DFT results

When BaPaHfSiN3 [No. 63] is calculated with r2SCAN+rVV10, the formation energy is -1.52 eV/atom. When Cu4Al3Te7 [No. 44] is calculated with r2SCAN, the formation energy is -0.37 eV/atom.